* hexagonal AlN in No. 186, WZ phase, relaxed shear along [1-100] on (0001), constant P = −2 GPa, τ and γ referenced to the hydrostatic state: r²SCAN distance between the Al-N neighbours that the load stretches most (at 0% shear strain) 1.893 Å, distance between the Al-N neighbours that the load stretches most (at 1.4% shear strain) 1.897 Å, distance between the Al-N neighbours that the load stretches most (at 3.5% shear strain) 1.902 Å, distance between the Al-N neighbours that the load stretches most (at 7% shear strain) 1.913 Å, distance between the Al-N neighbours that the load stretches most (at 10.5% shear strain) 1.925 Å, distance between the Al-N neighbours that the load stretches most (at 14% shear strain) 1.937 Å